Task: estimate the r²SCAN result for Cu3MoSe4 (P-43m).
Answer: average discharge voltage to a 0.05 V cutoff vs. Li metal 1.49 V, capacity for lithium uptake on discharge to 0.05 V 423 mAh/g and volume expansion on discharge to 0.05 V vs. Li metal 62 %